First-principles data

1. ordered Sn0.125Ge0.125Si0.75 (R3m, no. 160), +2.4% (0001) biaxial strain: GFN1-xTB (tight binding) V/N 24 A^3/atom
2. ordered AgInI0.5Cl0.5Br (P4mm, no. 99): PBEsol V/N 33 A^3/atom
3. B20 ruthenium monosilicide: TPSS V/N 13 A^3/atom
4. In2AlAs2Sb (Imm2, no. 44), +1.2% (010) biaxial strain: PBE V/N 30 A^3/atom
5. SiSn (I-4m2), at 3 GPa: PET-OMat-S (machine-learned potential) V/N 21 A^3/atom
6. HfTi4N5 (R-3m): SevenNet-l3i5 (machine-learned potential) V/N 10 A^3/atom
7. TiNiAl intermetallic (Amm2, no. 38): LDA V/N 13 A^3/atom
8. ordered In0.5Ga0.5P0.25Sb0.75 (Amm2, no. 38), +1.6% (001) biaxial strain: PBE+D3 V/N 30 A^3/atom
9. ordered Sc0.8In0.2N (Immm, no. 71): PBEsol V/N 11 A^3/atom
10. ordered Hg0.5Zn0.5Se (P3m1, no. 156): r2SCAN V/N 26 A^3/atom
11. BeZn3Te4 (Cm), Cm order with 42% unlike pairs: PBE V/N 28 A^3/atom
12. Ag2Cd (Immm), +2.4% biaxial strain in the (001) plane: PET-OMat-S (machine-learned potential) V/N 19 A^3/atom